DFT-r2SCAN gives interstitial As in zinc-blende GaAs in F-43m (net spin 0 μB at charge +1 and 1 μB at charge 0, in a metastable form at charge +1) (remark: such values missed their lab check) a Franck–Condon energy EFC in final charge state +1, from the ground-state geometry of initial charge state 0 of 0.14 eV, a Huang–Rhys factor for lattice relaxation after the charge-state change 0 → +1, evaluated in charge state +1 of 10, an effective phonon frequency ħΩ for charge state +1 in the +1/0 configuration coordinate diagram of 13 meV, a Franck–Condon energy EFC in final charge state 0, from the ground-state geometry of initial charge state +1 of 0.16 eV, a Huang–Rhys factor for lattice relaxation after the charge-state change +1 → 0, evaluated in charge state 0 of 11 and an effective phonon frequency ħΩ for charge state 0 in the +1/0 configuration coordinate diagram of 14 meV.

r2SCAN+rVV10 gives Sc(MeCp)3 adsorbed on α-cristobalite SiO2(101) with 4.9 single silanols per nm² (coverage 0.61 × 10¹⁴ cm⁻², molecular state) (remark: partly dissociated, with a bond stretched by over 18%) a largest Sc-C bond length change upon adsorption of 1.369 Å and a maximum change in C–C bond length upon adsorption of -0.023 Å.

r2SCAN+rVV10 gives monoclinic Hf0.5Zr0.5O2, space group P21/c, anion-doped with nitrogen (3.12% of anion sites) and containing 1.56% compensating oxygen vacancies (εxx = εyy = +2% referred to the polar phase's (111) plane, this phase's own lowest-energy orientation, one SQS realization, Hf16Zr16O61N2) a mean Hf charge state from Bader partitioning, positive for electron loss of 2.70 e, a mean Zr charge state from Bader partitioning, positive for electron loss of 2.67 e, a mean O charge state from Bader partitioning, positive for electron loss of -1.35 e and a mean N charge state from Bader partitioning, positive for electron loss of -1.71 e.

DFT-r2SCAN predicts that an O atom (bonded to 3 In and 1 Zn; 2.75 Å from the defect) at interstitial H (charge -1; as H on metal; nearest metals In at 1.9 Å, In at 2.0 Å, In at 2.8 Å, Zn at 3.0 Å and In at 3.2 Å) in amorphous indium-zinc oxide (5:1 In:Zn) (remark: such values missed their lab check; a learned potential made the glass; usually not the lowest form at this charge; includes a lasting rearrangement of the glass) has a nuclear quadrupole coupling constant C_Q of ¹⁷O of 2.32 MHz and a η (EFG) of 0.63.

DFT (LDA) gives a one-monolayer-thick NbOI2 nanosheet adopting the NbOI2 structure type (ε_biaxial = +4%, optimised from a polar initial guess) (remark: not checked against measurements) a repeat distance along the metal-oxygen chains of 3.987 Å, a halogen-bridged lattice constant of 7.698 Å, a thickness between the outermost atomic planes of 4.43 Å, a metal dimerization, long minus short metal-metal distance across the halogen bridges of 1.259 Å, an in-plane dipole moment per unit area (2D polarization) of 173 pC/m and an effective charge from the dipole moment per metal atom divided by its polar displacement of 8.9 e.

LAK on r2SCAN geometries gives a Ga atom (bonded to 4 O; 2.63 Å from the defect) at interstitial H (charge -1; as a hydroxyl; nearest metals Ga at 2.3 Å, Zn at 2.6 Å, Ga at 2.6 Å, In at 2.8 Å and In at 2.8 Å) in amorphous indium gallium zinc oxide with an atomic ratio of In:Ga:Zn = 2:1:3 (remark: such values missed their lab check; a learned potential made the glass; metals trap two of the electrons, and in HSE06 such forms are almost never as stable as charge +1; includes a lasting rearrangement of the glass) a ⁷¹Ga QCC (C_Q) of 9.4 MHz.

r2SCAN + transition-state theory gives interstitial H in amorphous In-Ga-Zn oxide (In:Ga:Zn = 2:1:1) (remark: a learned potential made the glass; the activation energy is too high, to judge by measurements) a sample-to-sample standard deviation of the diffusion activation energy, charge +1, 100–400 °C of 0.17 eV.

DFT-r2SCAN gives Ir on Ni's site in Ni2Al3 in P-3m1 a q_Bader(Ir) of -4.40 e, an Ir site moment, m(Ir) of 0 μB, an Ω_rel of 6.4 Å³, a nearest Ir–Al separation of 2.46 Å and a nearest Ir–Ni separation of 2.76 Å.

DFT-HSE06 predicts that a defect pair of a N atom occupying an O lattice site and a N atom occupying an O lattice site in hexagonal La2O3 (charge +1, spin 1/2, on the O site with 6 La at a mean 2.73 Å and the O site with 4 La at a mean 2.39 Å, about Cs symmetry, nucleus: N with 1 N at 1.36 Å and 6 La at 2.65 to 2.94 Å, part of the defect and with the most spin) (remark: this charge is never the stable one) has a principal component of A(¹⁴N) with the smallest absolute value of -6.68 MHz, a nitrogen-14 hyperfine interaction tensor eigenvalue with the middle absolute value of -9.22 MHz, a largest-magnitude principal component of the nitrogen-14 hyperfine interaction of 58.8 MHz and a core polarisation term of the ¹⁴N isotropic HFCC of -22.7 MHz.

r2SCAN with HSE06 band edges predicts that interstitial Pt in zinc blende CdS in F-43m (best-case growth conditions for incorporation, μ_Pt = -0.14 eV with the elemental standard state as zero) (remark: a lower state may be missing; not checked against measurements) has a defect formation energy of the +2 charge state for EF at the valence band edge of 0.59 eV, a defect formation energy of the +1 charge state for EF at the valence band edge of 0.94 eV, a defect formation energy of the 0 charge state for EF at the valence band edge of 1.84 eV and a formation energy (EF = Eg/2) of 1.84 eV.

PBEsol on HSE06 geometries gives a defect pair of a Ge atom occupying a Ga lattice site and a Fe atom occupying a Ga lattice site in monoclinic Ga2O3 (charge 0, spin 2, on the Ga site with 4 O at a mean 1.84 Å and the Ga site with 6 O at a mean 2.00 Å, about C1 symmetry, nucleus: Fe with 6 O at 2.00 to 2.20 Å, part of the defect and with the most spin) (remark: transition-metal guests' couplings missed their lab check; the orbital term is left out, and may be large) an isotropic component of the ⁵⁷Fe A tensor of -18.7 MHz and an iron-57 axial hyperfine constant (A∥ − A_iso)/2 of 4.51 MHz.

r2SCAN + harmonic transition-state theory gives O_i migration in N1 W1 in Pm-3m (in its equilibrium configuration O kicks out a host N atom and occupies its site) (remark: not checked against measurements; the lowest interstitial has a host atom off its site, which may take a high barrier to reach; in the undisturbed crystal it would dissolve less, bind to vacancies much more strongly and perhaps move faster; the barrier for three-dimensional diffusion is at rougher settings; one hop wasn't confirmed by a DFT saddle, so a barrier may be higher; a lower path may have been missed; reaching this path from the most stable site may cost more) a log10 of the diffusion coefficient in m²/s at 100 °C of -86.2, a log10 of the diffusion coefficient in m²/s at 400 °C of -50.8, a log10 of the diffusion coefficient in m²/s at 800 °C of -34.4, an Arrhenius activation energy Ea of diffusion at 400 °C of 5.87 eV and a log₁₀ of the diffusivity prefactor in m²/s at 400 °C of -6.8.

RPBE on rescaled rev-vdW-DF2 geometries gives atomic phosphorus adsorbed on the Al–Ni-terminated (110) surface of NiAl (1.4 phosphorus atoms per square nanometre, energetically most favourable site) (remark: the same calculation in rev-vdW-DF2 missed its lab check on pure metals) a binding energy of P to the surface with respect to gaseous PH3 minus 3/2 H2 (negative when exothermic) of -0.66 eV.

r2SCAN+rVV10 predicts that a short-circuited metal-insulator-metal stack (metal: Al(111), insulator: wurtzite AlN(0001)) (8 cation planes thick, fcc Al strained to fit the film, abrupt single-domain model, polarized from bottom to top, with one N vacancy in the layer of cation plane 4 from the bottom, one per 58 Å², neutral cell, planes counted from the interface that the polarization points away from) (remark: not checked against measurements; an electrode reconstructed) has an avg. cation Bader charge, cation plane no. 7 of 2.40 e and an avg. cation Bader charge, cation plane no. 8 of 2.08 e.

DFT-r2SCAN predicts that Ga_i migration in N1 Ta1 in P-6m2 has a QTAIM charge of Ga in the ground-state configuration of -0.43 e, a local magnetic moment on Ga in the most stable configuration of 0 μB, a relaxation volume in the lowest-energy state of 22.7 Å³, a shortest Ga-N distance in the lowest-energy state of 1.86 Å and a shortest Ga-Ta distance in the lowest-energy state of 2.38 Å.

DFT (LDA) gives P42/nmc HfO2 with S replacing 3.12% of the anions (σ = 0, Hf32O62S2 supercell) (remark: not checked against measurements; the tetragonal cell is distorted, and is tetragonal only on average) a ⟨ε∞⟩ of 5.37.

RPBE predicts that one Ni atom adsorbed on O-covered TiN(111) (1 ML O at the positions of the next N plane) (remark: the same calculation in r2SCAN+rVV10 missed its lab check on barriers; an idealized termination) has an adatom migration barrier for hopping in the most favorable direction of 0.282 eV.

PBEsol on r2SCAN+rVV10 geometries gives perovskite-type BaTiO3 containing 2 K on Ba sites and 2 Ta on Ti sites per 8 formula units (monoclinic Cm, one special quasirandom structure, stress-free, pseudocubic axes a ≤ b ≤ c) (remark: not checked against measurements) an avg. Ti Born effective charge (BEC, aa component) of 6.35 e, a bb component of the Born effective charge tensor averaged over Ti sites of 6.35 e, a ⟨Z*cc⟩ of Ti of 5.83 e, an avg. Ta Born effective charge (BEC, aa component) of 8.08 e, a bb component of the Born effective charge tensor averaged over Ta sites of 8.08 e and a ⟨Z*cc⟩ of Ta of 7.79 e.

DFT (LDA) gives bilayer GaS (parallel, AbbA BccB stacking) (+2% in-plane biaxial strain, sites labeled bottom to top, uppercase for anions and lowercase for cations) (remark: not checked against measurements) a valence band maximum with respect to the top-surface vacuum level of -5.961 eV and an EC − E_vac,top of -4.184 eV.

r2SCAN on PBEsol geometries predicts that Ti randomly substituted for W in C1 W1 in P-6m2 (defect-to-lattice-site ratio 11.8:100, corresponding to 24% of the tungsten positions) has a density of states at the Fermi level of 0.47 states/(eV atom).

r2SCAN+rVV10 gives the band of the C-C stretch of CH3 bonded to C (2 modes per cell) at the reacting site after the step ZnEt2 → ZnEt* + Et* on bare Ru(0001) surface (computational cell 1.0 nm² in area) (remark: the product may have lower forms) an average length of the stretching bonds of 1.531 Å and a Cartesian interatomic force constant along the bond of 16.8 eV/Å².

RPBE on r2SCAN geometries gives a recoiling Si atom in SiC in P63mc (4H polytype, on one of the polytype's inequivalent sites, bonded to 4 C, 192-atom cell at 0 K, kicked about 3° off [000-1], 68° from pointing at a bonded neighbour, on a line that passes 0.2 Å from the C atom 3.1 Å ahead, one trajectory after a recoil of 42.8 eV) (remark: not checked against measurements) an E_stored (relaxed defect configuration) of 6.08 eV.

r2SCAN+rVV10 gives a 1T-HfS2-monolayer-supported Mn4 cluster (most stable three-dimensional or standing geometry) (remark: its magnetic state differs between methods) a shortest Mn-Mn distance in the cluster of 2.72 Å, a shortest interatomic distance to S in the surface of 2.42 Å, a Σq_Bader over the cluster atoms of 2.44 e, a sum of the Hirshfeld spin moments of the cluster atoms of 9.6 μB and an energy to detach the cluster from the support with its shape held frozen (positive if bound) of 5.61 eV.

rev-vdW-DF2//r2SCAN+rVV10 gives the reaction GeH3SiH3(g) → GeH2SiH3* + H* (dissociative adsorption) at the two atoms of one dimer (bare Si and bare Si) on otherwise chlorine-terminated Si(001)-2×1 surface (simulation box cross-sectional area: 2.36 nm2) (remark: not checked against measurements) an adsorption energy E_ads of the reactant (negative = exothermic) of -0.81 eV and an E(product) − E(separated reactants) of -2.41 eV.

DD-PBE0 on r2SCAN geometries gives an extra Rh atom in amorphous TiSi2O6 (charge 0, mean over cells' lowest sites) (remark: not checked against measurements; a learned potential made the glass) a dissolution energy with respect to a free Rh atom of -1.74 eV.

DFT-r2SCAN predicts that an O atom (bonded to 3 In and 1 Zn; 2.97 Å from the defect) at an O vacancy holding one H (charge -1; as H on metal; the missing O was bonded to 3 In and 1 Zn; nearest metals In at 1.9 Å, In at 2.1 Å, In at 2.6 Å, Zn at 2.7 Å and In at 2.9 Å) in amorphous indium-zinc oxide (2:1 In:Zn) (remark: not checked against measurements; a learned potential made the glass; it may ionize in a larger cell; metals trap two of the electrons, and in HSE06 such forms are almost never as stable as charge +1; without the cell's charged background, about 0.2 eV higher per unit of positive charge; with the core hole its sign may differ) has an initial-state contribution to the O 1s binding energy shift from the average over O atoms in the defect-free film of 0.04 eV and an O 1s binding energy shift without final-state effects, relative to the same atom in the absence of the defect of 0.28 eV.

HSE06 on r2SCAN geometries predicts that an O atom (bonded to 2 In and 2 Zn; 2.41 Å from the defect) at an O vacancy with one H 2.8 Å away (charge -1; as H on metal; the missing O was bonded to 3 In; the metals nearest to the vacant site are In at 1.6 Å, In at 1.8 Å, In at 2.3 Å, In at 3.2 Å and Ga at 3.6 Å) in amorphous In-Ga-Zn oxide (In:Ga:Zn = 3:1:1) (remark: such values missed their lab check; a learned potential made the glass; it may ionize in a larger cell; metals trap two of the electrons, and in HSE06 such forms are almost never as stable as charge +1; the sign means little, as η is near 1) has a nuclear quadrupole coupling constant C_Q of ¹⁷O of 2.53 MHz.

rev-vdW-DF2//r2SCAN+rVV10 predicts that the reaction Br(g) → Br(surface) on initially bare W(110), after adsorbing 3.5 Br per nm² (0.85 nm² cell) (remark: r2SCAN+rVV10 missed its lab check) has an average reaction energy from zero to this coverage of -3.88 eV.

optB86b-vdW gives the AbbA CaB-stacked ZrSSe/GaSe heterobilayer with ZrSSe on top, ordered S-Zr-Se from the bottom (site order bottom to top, uppercase = anion, coherently strained layers) (remark: not checked against measurements) a calculated E_gap of 0.62 eV.

DFT-HSE06 predicts that N at the O site near the GaN(0001) interface with Al2O3 on top (depth 2.7 Å in a-Al2O3 from interface 1 with the Ga face (0001) of GaN, site with 3 Al neighbours) (remark: one site in one model) has a net spin moment of the cell at charge -1 of 0.00 μB, a minimum bond length at the N atom (N–Al bond), charge state -1 of 1.771 Å and an intrinsic atomic orbital (IAO) partial charge of N in charge state -1 of -1.17 e.

r2SCAN ΔSCF gives an O atom (neighbours Ga at 1.91 Å (which has 5 O), In at 2.00 Å (5 O), In at 2.11 Å (6 O); 2.51 Å from the defect) at interstitial H (charge -1; as H on metal; nearest metals In at 1.8 Å, In at 1.9 Å, In at 2.9 Å, In at 3.0 Å and Ga at 3.7 Å) in amorphous indium-gallium oxide (2:1 In:Ga) (remark: not checked against measurements; a learned potential made the glass; usually not the lowest form at this charge; without the cell's charged background, about 0.2 eV higher per unit of positive charge) an O 1s XPS binding energy shift vs. the mean over O atoms in the defect-free film of -0.75 eV.

r2SCAN+rVV10 on rescaled r2SCAN geometries gives Br trapped at a vacancy of Ti in Ti5Si3 in P63/mcm (the lowest of the inequivalent Ti sites, Br next to 5 Ti and 3 Si, including the vacancy's formation, Br taken from HBr with release of H2, removed Ti referred to the pure element) (remark: not checked against measurements) a dissolution energy neglecting zero-point vibrations of 2.68 eV and a solution energy including r2SCAN zero-point energy of 2.68 eV.